Calculations on gaseous Mn(iPr-fmd)2 (iPr-fmd: N,N'-diisopropylformamidinato) with PBE0-D3(BJ) yield a Mn-N bond length (central atom to ligand) of 2.112 angstrom, an IAO net atomic charge on the central manganese atom of 1.29 e and a net atomic charge of the central manganese atom by Bader partitioning of 1.41 e.